DFT results

HSE06 run on ordered Hf₀.₅Zr₀.₅O₂ (Pc, monoclinic), Ga–Al complex (Ga_Hf–Al_Zr), polar orthorhombic phase, Hf and Zr in alternate (001) planes, charge -1, spin 1/2, about C1 symmetry, nucleus: Zr with 7 O at 2.01 to 2.42 Å, 2.42 Å from the atom with the most spin (remark: this charge is never the stable one) finished: ⁹¹Zr quadrupole coupling constant CQ = -37.3 MHz, asymmetry of the EFG tensor = 0.65, spin density integrated over the atom's Voronoi cell = -0.009 electrons, integrated s spin density inside the atomic PAW sphere = -0.002 electrons, d-projected spin magnetization within the atom's PAW sphere = -0.006 electrons
HSE06 run on monoclinic zirconia, F–Ti complex (Fᵢ–Ti_Zr), charge -2, spin 1/2, about C1 symmetry, nucleus: Zr with 7 O at 2.03 to 2.33 Å, 3.74 Å from the atom with the most spin (remark: not checked against measurements) finished: ⁹¹Zr quadrupole coupling constant CQ = -35.1 MHz, asymmetry of the EFG tensor = 0.08
DD-PBE0 on HSE06 geometries run on zircon-type ZrSiO₄, vacancy–Al complex (V_O–Al_Si), charge +2, spin 1/2, about C1 symmetry, nucleus: Zr with 8 O at 2.13 to 2.32 Å, 4.73 Å from the atom with the most spin finished: ⁹¹Zr quadrupole coupling constant CQ = -23.6 MHz, spin density integrated over the atom's Voronoi cell = 0.001 electrons
HSE06 run on monoclinic hafnium oxide (P2₁/c, monoclinic), Zr–W complex (Zr_Hf–W_Hf), charge +1, spin 1/2, about C1 symmetry, nucleus: Zr with 7 O at 2.04 to 2.29 Å, part of the defect, 3.45 Å from the atom with the most spin (remark: not checked against measurements) finished: ⁹¹Zr quadrupole coupling constant CQ = -29.3 MHz, asymmetry of the EFG tensor = 0.42